the gas-phase reaction CH3CH2OH + Si(O)(OSiH3)3 → CH2CH2OH + Si(OH)(OSiH3)3, second reactant: a molecular model of a non-bridging oxygen, which is an Si-O radical; surface modeled: silica
functional: transition-state theory with Eckart tunneling on ωB97M-V//ωB97X-D3(BJ)
remark: not checked against measurements; overstated, as the saddle lies below the reactants
log₁₀[k_∞(100 °C)/(cm³ molec⁻¹ s⁻¹)]: -14.3
log₁₀[k_∞(200 °C)/(cm³ molec⁻¹ s⁻¹)]: -14.7
log₁₀[k_∞(300 °C)/(cm³ molec⁻¹ s⁻¹)]: -15.0
log₁₀[k_∞(400 °C)/(cm³ molec⁻¹ s⁻¹)]: -15.1

amorphous SiO2 with one OH group to six Si (modelled as Si36O75H6), one Ne atom, at one cell's bottleneck, in a ring of 7 Si and 7 O atoms, centred 2.15 Å from the nearest atom of the undisturbed glass, closest contact Ne to O 2.52 Å, at the transition state
functional: r2SCAN+rVV10
remark: the glass is a bond-switching model
largest harmonic wavenumber of the guest species with the host immobilized: 240 cm-1
2nd highest harmonic eigenfrequency of the guest with the glass immobilised: 110 cm-1

Rh(CH3CH(CH2)CH3)F5(ad) → RhF5(ad) + CH3CH(CH2)CH3(ad) on RhAl(110) (Al/Rh termination)
functional: harmonic transition-state theory on rev-vdW-DF2
remark: this method missed its lab check on barriers; only an estimate, as no saddle converged; a reactant or product has no intact minimum
log10 k_b (s⁻¹ per site, unit coverages) at 300 °C: -5.3

gas-phase reaction IrCp(CO)(PF3) → IrCp(CO) + PF3
functional: ωB97M-V//PBE0-D3(BJ)
remark: not checked against measurements; a ground state's spin is unsure
bond-breaking enthalpy at 298 K: 281.2 kJ mol⁻¹
ΔG_rxn at 298 K and 1 bar: 225 kJ mol⁻¹
ΔG_rxn at 500 K and 1 bar: 186 kJ mol⁻¹
ΔG_rxn at 700 K and 1 bar: 147 kJ mol⁻¹

amorphous indium gallium zinc oxide with an atomic ratio of In:Ga:Zn = 1:1:2, Zn atom (bonded to 4 O and 1 H; to 4 O without the defect; 2.20 Å from the defect) at interstitial H (charge -1; as H on metal; nearest metals In at 1.8 Å, In at 1.9 Å, Zn at 2.2 Å, Zn at 2.9 Å and Zn at 3.2 Å)
functional: HSE06 on r2SCAN geometries
remark: such values missed their lab check; a learned potential made the glass; usually not the lowest form at this charge; includes a lasting rearrangement of the glass
electric quadrupole interaction constant C_Q(⁶⁷Zn): -18.2 MHz

a-InZnO (In:Zn = 1:1), O atom (bonded to 3 In and 1 Zn; 3.08 Å from the defect) at an O vacancy (charge 0; the missing O was bonded to 1 In and 3 Zn; nearest metals In at 1.5 Å, Zn at 1.7 Å, Zn at 2.4 Å, Zn at 2.4 Å and In at 3.4 Å)
functional: r2SCAN meta-GGA
remark: such values missed their lab check; a learned potential made the glass
¹⁷O C_Q: -0.85 MHz
asymmetry η_Q of the quadrupole coupling tensor: 0.52

clean Si(001)-(2×1) apart from the reaction site, reaction SiH2Cl* → SiH2* + Cl* (decomposition of an adsorbed fragment; the group's Cl moves to a surface Si atom that is three or more bonds from its site, and its Si atom bonds to a surface Si atom that is two bonds from its site) at the two atoms of one dimer (Si-SiH2Cl and Si-Cl), 2.36 nm² cell
functional: transition-state theory on rev-vdW-DF2//r2SCAN+rVV10
remark: r2SCAN+rVV10 missed its lab check on barriers; a state with two lone dangling bonds may have a lower, spin-polarized form
log10 of the rate coefficient for crossing the barrier, in s⁻¹, at 400 °C: 7.7
log10 of the rate coefficient for crossing the barrier, in s⁻¹, at 600 °C: 8.6
log10 of the rate coefficient for crossing the barrier, in s⁻¹, at 800 °C: 9.2
log10 of the rate coefficient for crossing the barrier, in s⁻¹, at 1000 °C: 9.6

aqueous oxidation of the Si-H bond of SiH-H on an edge of a ten-atom cage cut from silicon and capped with H, as on a (100) face (a cluster model of silicon) by peracetic acid, 3 further explicit waters, etchant at 1 mol/L, multistep oxidation
functional: ωB97M-V/SMD//B3LYP-D4
remark: this method missed its lab check
contribution of the gas-phase electronic energy to Δ‡G at T = 25 °C: 93.0 kJ mol⁻¹
continuum solvation correction ΔΔG_solv to the free-energy barrier at 25 °C: -14.2 kJ mol⁻¹
ZPE contribution to ΔG‡ at 25 °C: -1.1 kJ mol⁻¹
ΔH_therm contribution to ΔG‡(25 °C): 0.4 kJ mol⁻¹
entropic contribution (−TΔS‡) to the Gibbs free energy of activation at 25 °C: 56.5 kJ mol⁻¹